DFT results

## Na2Pb2Cl3I3 (space group P-4m2), at 1 GPa
PET-OMat-S+D3(BJ) (machine-learned potential) results
volume: 38.9 Å³ per atom

## Pb2SnTi3O9 (space group P-3m1)
SevenNet-0 (machine-learned potential) results
bulk modulus: 171 GPa

## Mg4TiN4 (space group P-43m)
GW (G0W0@PBE) results
calculated smallest direct gap: 3.651 eV

## ordered Hf0.75Zr0.25O2 (space group Amm2), -2.4% uniaxial deformation along [010]
r2SCAN results
remark: doubtful: it includes the strain energy of another functional's geometry
energy relative to the unstrained cell: 6.474 meV/atom

## PtPd4CoSi3 (space group Pm), +2.25% shear strain between [001] and [010]
PBEsol results
mean distance to the nearest neighbour: 2.411 Å
shortest distance from Pt to its first shell of neighbours: 2.537 Å
longest distance from Pt to its first shell of neighbours: 2.858 Å

## MoOsHgZn (space group P4mm), at 8 GPa
r2SCAN results
density of states within about 0.2 eV of the Fermi level: 0.664 states/eV per atom
mean Fermi velocity: 4.869 10⁵ m/s

## TiSSe, two-dimensional (2D) nanosheet, at the lattice parameters of SnSSe
PBEsol results
remark: doubtful
mean electron mass: 0.17 electron masses

## In2GaSb3 (space group Cm)
PBE results
lowest optical phonon at the zone centre (negative if imaginary): 29.56 cm⁻¹

## ordered Sc0.5Al0.5N (space group C2/m), biaxially strained by -0.8% in the (010) plane
PBEsol results
calculated band gap: 0.64 eV

## Sc2InAl3N6 (space group Amm2)
PBE+rVV10L results
calculated band gap: 0.60 eV

## GeSi6C (space group Pm), +1.6% uniaxial deformation along [010]
PBEsol results
longest distance from C to its first shell of neighbours: 2.091 Å
mean transverse strain: -0.342 %

## PtCuAl (space group F-43m)
PBE results
lowest optical phonon at the zone centre (negative if imaginary): 176.3 cm⁻¹

## SiGe (space group P21/m)
r2SCAN results
lowest optical phonon at the zone centre (negative if imaginary): 89.54 cm⁻¹

## Li2BC2 (space group I4/mmm)
SevenNet-l3i5 (machine-learned potential) results
volume: 8.6 Å³ per atom

## TiHf2NbSi4 (space group Pmmm), applied [010]–[001] shear of +1.2%
PBEsol results
density of states within about 0.2 eV of the Fermi level: 0.522 states/eV per atom
energy relative to the unstrained cell: 0.038 meV/atom
shear stress: 0.097 GPa

## KLaTi2O6 (space group Fm-3m)
LDA+U results
shear modulus (Hill average): 120.7 GPa
Young's modulus (Hill average): 303.3 GPa
elastic constant C11: 385.6 GPa
elastic constant C12: 118.7 GPa
elastic constant C44: 112.9 GPa

## ordered AlSe0.75S0.25, two-dimensional (2D) nanosheet
HSE06@PBE results
ionization potential: 6.31 eV

## ordered Sn0.5Ge0.5Se, two-dimensional (2D) nanosheet, uniaxial strain of +3.2% in the sheet plane, transverse to the shortest primitive vector
CHGNet 0.3.0 (machine-learned potential) results
lowest optical phonon at the zone centre (negative if imaginary): 26.64 cm⁻¹

## CdI2-type HfS2
vdW-DF2 results
calculated smallest direct gap: 1.821 eV

## Ba2TiSnO6 (space group P4/mmm), biaxially strained by -3% in the (110) plane
PBE results
volume: 13.3 Å³ per atom

## WTeSe, two-dimensional (2D) nanosheet
LDA results
lowest optical phonon at the zone centre (negative if imaginary): 142.1 cm⁻¹

## wurtzite BeSe
PBE results
hole mass (harmonic mean over directions): 0.446 m_e

## TiGeO4 (space group Cmmm)
PBE0 results
calculated band gap: 3.49 eV

## FeRhNi2 (space group P3m1)
r2SCAN results
net moment: 1.29 μB per atom

## high-pressure clinoenstatite (MgSiO3)
PBEsol results
mean distance from the Si site to its 4 nearest neighbours: 1.651 Å

## SnO2 (space group P63mc), biaxially strained by +1.5% in the (0001) plane
PBE+D3(BJ) results
lowest optical phonon at the zone centre (negative if imaginary): 45.73 cm⁻¹

## ordered Sn0.5Ge0.5Se0.5Te0.5 (space group R3m), +1% uniaxial deformation along [0001]
LDA results
remark: without LO-TO splitting
top optical phonon: 175 cm⁻¹

## SnSiO4 (space group Cmmm)
PBEsol+U results
mean electron mass: 0.25 electron masses

## ordered GeZr0.5Ti0.5O4 (space group P2)
r2SCAN results
calculated band gap: 3.02 eV

## ordered PbHf0.5Ti0.5O3 (space group P4mm), biaxially strained by -1.5% in the (100) plane
r2SCAN results
hole mass (harmonic mean over directions): 0.543 m_e
energy relative to the unstrained cell: 4.547 meV/atom
mean in-plane stress, positive in tension: -3.686 GPa

## ordered Sc0.5In0.5N (space group P-3m1)
PBEsol results
hole mass (harmonic mean over directions): 0.403 m_e
shear modulus (Hill average): 124.2 GPa
Young's modulus (Hill average): 307.5 GPa
elastic constant C11: 381.2 GPa
elastic constant C12: 110.9 GPa

## Pb4GeSe3Te2 (space group Cm)
PBE results
lowest optical phonon at the zone centre (negative if imaginary): 29.53 cm⁻¹